When the step in which adsorbed RuHF₄ and adsorbed H react to give adsorbed RuF₄ and adsorbed H₂ on Ru(0001) is calculated with harmonic transition-state theory on r2SCAN+rVV10//rev-vdW-DF2 (remark: the same calculation in rev-vdW-DF2 missed its lab check on barriers; a much lower path may exist; DFT didn't follow the whole path), the log10 of the site-normalized forward rate constant in s⁻¹ at unit coverages, 200 °C is -0.4, the log10 of the site-normalized forward rate constant in s⁻¹ at unit coverages, 300 °C is 2.0, the log10 of the site-normalized forward rate constant in s⁻¹ at unit coverages, 400 °C is 3.7 and the 300 °C reverse rate constant per site at unit coverages, log10(k/s⁻¹) is 3.6. We ran harmonic transition-state theory on r2SCAN+rVV10//rev-vdW-DF2 on the reaction CH3N* → CH3* + N* on Mo(321) (remark: the same calculation in rev-vdW-DF2 missed its lab check on barriers) and found that its decadic logarithm of the forward rate coefficient in s⁻¹ at 200 °C is -3.6, its decadic logarithm of the forward rate coefficient in s⁻¹ at 300 °C is -0.8, its decadic logarithm of the forward rate coefficient in s⁻¹ at 400 °C is 1.3 and its 300 °C reverse rate constant per site at unit coverages, log10(k/s⁻¹) is -8.8.